Compound, Case, Theory, Remark, Result
"loss of one H atom from adsorbed CH₂CHC to the surface, forming CHCHC* and H*, on Si-terminated Mo₅Si₃(110)", -, optB88-vdW//rev-vdW-DF2, the same calculation in rev-vdW-DF2 missed its lab check, "forward barrier Ea,fwd, referenced to the adsorbed reactant 1.45 eV"
reaction AlH(CH₃)₂* → AlH(CH₃)* + CH₃* on Al/Ni-terminated NiAl(110) precovered with 3.2 CH₂CHCH₂ per nm², cell cross-section 0.94 nm^2, rev-vdW-DF2, this method missed its lab check on clean surfaces' barriers; the saddle has no imaginary mode on a rigid slab, "forward barrier Ea,fwd, referenced to the adsorbed reactant 0.40 eV; Ea of the reverse step, with the products adsorbed apart as the reference 0.26 eV; energy of the activated complex relative to the reactant in the gas phase -1.34 eV; transition-state energy relative to that on the clean surface, both referenced to the gas phase 0.05 eV"
decomposition of adsorbed Hf(HF)NF₂ to adsorbed HfNF₂ and adsorbed HF on Hf/N-terminated HfN(100), -, rev-vdW-DF2, this method missed its lab check; a reactant or product has no intact minimum, "forward barrier Ea,fwd, referenced to the adsorbed reactant 0.58 eV"
reaction Rh(MeCp)(chd)* → Rh(MeCp)* + chd* on Rh(111) precovered with 1.3 (MeCp) per nm², "1.57 nm² cell, chd: 1,3-cyclohexadiene", RPBE//rev-vdW-DF2, "the barrier may be too high, as the path starts above the reactants' lowest state; the saddle is mainly another motion than the bond's breaking; the reactant is unbound in this method, so this means little", "forward barrier Ea,fwd, referenced to the adsorbed reactant 1.67 eV"
formation of cyclo[C(CH₃)CCCHCH(O)]* and H* from cyclo[C(CH₃)CH(O)CHCCH]* on the Ir(100) facet, -, optB88-vdW//rev-vdW-DF2, the same calculation in rev-vdW-DF2 missed its lab check, "forward barrier Ea,fwd, referenced to the adsorbed reactant 0.53 eV"
Si₂Cl₆* → SiCl₂SiCl₃* + Cl* over Si-terminated NiSi₂(111) in the presence of 5.2 CH₂CHCH₂ per nm², cell cross-section 1.15 nm^2, optB88-vdW//rev-vdW-DF2, "the same calculation in rev-vdW-DF2 missed its lab check on clean surfaces' barriers; the surface itself rearranges; the layer has a lower arrangement that the search missed; the search may have missed a lower arrangement of the layer; the barrier may be too low, as DFT didn't follow the whole path", "forward barrier Ea,fwd, referenced to the adsorbed reactant 2.15 eV"
surface reaction AlF₃* → AlF₂* + F* on aluminum-terminated D023-ZrAl₃(110), -, optB88-vdW//rev-vdW-DF2, the same calculation in rev-vdW-DF2 missed its lab check, "forward barrier Ea,fwd, referenced to the adsorbed reactant 0.55 eV; energy of the activated complex relative to the reactant in the gas phase -1.76 eV"
the reaction Si3H8* → SiH3SiH2SiH2* + H* on Si-terminated PtSi(011) (axes b < a < c) precovered with 3.8 CH3 per nm², 1.58 nm² cell, RPBE//rev-vdW-DF2, "the reactant is unbound in this method, so this means little", "forward barrier Ea,fwd, referenced to the adsorbed reactant 0.72 eV"
reaction NiCp(NO)* → Ni(NO)* + (Cp)* on Ni-terminated δ-Ni2Si(100) (axes b < a < c) precovered with 22.9 Ni per nm², cell cross-section 1.05 nm^2, RPBE//rev-vdW-DF2, the saddle has no imaginary mode on a rigid slab, "forward barrier Ea,fwd, referenced to the adsorbed reactant 0.14 eV; energy of the activated complex relative to the reactant in the gas phase -1.69 eV"
the reaction MoCp2Cl2* → Mo(cyclo[CCHCHCHCH])CpCl2* + H* on Mo(110) precovered with 1.7 (Cp) per nm², 1.75 nm² cell, optB88-vdW//rev-vdW-DF2, "the same calculation in rev-vdW-DF2 missed its lab check on clean surfaces' barriers; an adsorbed state may be short-lived; the barrier may be too low, as DFT didn't follow the whole path", "forward barrier Ea,fwd, referenced to the adsorbed reactant 0.35 eV"
the reaction SiH2Cl2* → SiHCl2* + H* on Si-terminated C54-TiSi2(111) precovered with 15.4 F per nm², 1.36 nm² cell, r²SCAN+rVV10//rev-vdW-DF2, the same calculation in rev-vdW-DF2 missed its lab check on clean surfaces' barriers; the surface itself rearranges; the layer rearranges into a lower form than its reference; the layer has a lower arrangement that the search missed; counts from the reactant's rearranged layer; may include a further rebuilding of the surface, "forward barrier Ea,fwd, referenced to the adsorbed reactant 1.41 eV"
"Mo(C₆H₆)₂_ads → Mo(C₆H₆)_ads + C₆H₆_ads on Mo₂N(001) (β phase, Mo/N surface termination)", -, optB88-vdW//rev-vdW-DF2, "the same calculation in rev-vdW-DF2 missed its lab check; an adsorbed state has a lower form, perhaps behind a barrier; the path may rise further; a lower path, on which other bonds change too, may exist; only an estimate, as no saddle converged", "forward barrier Ea,fwd, referenced to the adsorbed reactant 1.20 eV"
"CH₃CH(CH₃)OH* → CH₃CH(CH₂)OH* + H* on Ru(0001) with 1.3 1,5-cyclooctadiene molecules per nm² preadsorbed", "1.59 nm² cell, cod: 1,5-cyclooctadiene", rev-vdW-DF2, this method missed its lab check on clean surfaces' barriers, "forward barrier Ea,fwd, referenced to the adsorbed reactant 0.76 eV"
reaction Sc(N(CH3)2)3* → Sc(CH3NCH2)(N(CH3)2)2* + H* on Al/Sc-terminated Al3Sc(111) precovered with 5.4 C2H5 per nm², cell cross-section 2.03 nm^2, optB88-vdW//rev-vdW-DF2, "the same calculation in rev-vdW-DF2 missed its lab check on clean surfaces' barriers; the barrier may be too high, as the path starts above the reactants' lowest state", "forward barrier Ea,fwd, referenced to the adsorbed reactant 1.24 eV; energy of the activated complex relative to the reactant in the gas phase 0.04 eV"
the reaction AlH3(N(CH3)3)* → AlH2(N(CH3)3)* + H* on Al-terminated Al3Ti(110) precovered with 3.6 N(CH3)2 per nm², 1.4 nm² cell, rev-vdW-DF2, "this method missed its lab check on clean surfaces' barriers; an adsorbed state may be short-lived; it may split as it lands; the layer rearranges into a higher form than its reference, and a lower one may exist", "forward barrier Ea,fwd, referenced to the adsorbed reactant 0.37 eV"
Co(CO)₃(NO)* → Co(CO)₂(NO)* + CO* on Si-terminated CoSi₂(111) with 3.6 CO nm⁻² preadsorbed, cell cross-section 1.12 nm^2, optB88-vdW//rev-vdW-DF2, the same calculation in rev-vdW-DF2 missed its lab check on clean surfaces' barriers, "forward barrier Ea,fwd, referenced to the adsorbed reactant 0.51 eV"
CCHCHCO(ads) → CCHCHC(ads) + O(ads) on the Pt(111) surface, -, RPBE//rev-vdW-DF2, -, "forward barrier Ea,fwd, referenced to the adsorbed reactant 2.79 eV"
the reaction AlH(CH3)2* → AlH(CH3)* + CH3* on Al-terminated RuAl(100) precovered with 11.2 CO per nm², 1.07 nm² cell, r²SCAN+rVV10//rev-vdW-DF2, "the same calculation in rev-vdW-DF2 missed its lab check on clean surfaces' barriers; an adsorbed state may be short-lived; the layer rearranges into a higher form than its reference, and a lower one may exist; the barrier may be too low, as DFT didn't follow the whole path", "forward barrier Ea,fwd, referenced to the adsorbed reactant 1.63 eV"
SiCl₃* → SiCl₂* + Cl* on Ru/Si-terminated CsCl-type RuSi(110) with 14.4 Si/nm² preadsorbed, cell cross-section 0.97 nm^2, r²SCAN+rVV10//rev-vdW-DF2, the same calculation in rev-vdW-DF2 missed its lab check on clean surfaces' barriers, "forward barrier Ea,fwd, referenced to the adsorbed reactant 0.66 eV"
the reaction CHCCHCHC* → CHCCH* + CHC* on N-terminated ε-TaN(10-11), -, optB88-vdW//rev-vdW-DF2, "the same calculation in rev-vdW-DF2 missed its lab check; the barrier may be far too high, as the path may not begin at the reactant's lowest pose", "forward barrier Ea,fwd, referenced to the adsorbed reactant 1.03 eV"
CH₃F* → CH₃* + F* on Al/Cu-terminated θ-CuAl₂(101), -, r²SCAN+rVV10//rev-vdW-DF2, the same calculation in rev-vdW-DF2 missed its lab check, "forward barrier Ea,fwd, referenced to the adsorbed reactant 0.34 eV; energy of the activated complex relative to the reactant in the gas phase 0.11 eV"
CH₃F(ads) → CH₃(ads) + F(ads) on the Co(0001) surface, -, optB88-vdW//rev-vdW-DF2, "the same calculation in rev-vdW-DF2 missed its lab check; the barrier may be too low, as DFT didn't follow the whole path", "forward barrier Ea,fwd, referenced to the adsorbed reactant 1.03 eV; energy of the activated complex relative to the reactant in the gas phase 0.76 eV"
reaction HI* → H* + I* on Al-terminated γ-TiAl(110) precovered with 7.3 I per nm², cell cross-section 1.37 nm^2, optB88-vdW//rev-vdW-DF2, the same calculation in rev-vdW-DF2 missed its lab check on clean surfaces' barriers; the surface itself rearranges; the layer rearranges into a lower form than its reference; the layer has a lower arrangement that the search missed; counts from the reactant's rearranged layer; the search may have missed a lower arrangement of the layer; may include a further rebuilding of the surface, "forward barrier Ea,fwd, referenced to the adsorbed reactant 0.46 eV"
reaction Al(N(CH3)2)2(acac)* → Al(N(CH3)2)(acac)* + N(CH3)2* on Al/Cu-terminated η2-CuAl(001) (axes b < c < a), acac: acetylacetonate, RPBE//rev-vdW-DF2, -, "forward barrier Ea,fwd, referenced to the adsorbed reactant 0.35 eV; energy of the activated complex relative to the reactant in the gas phase -0.37 eV"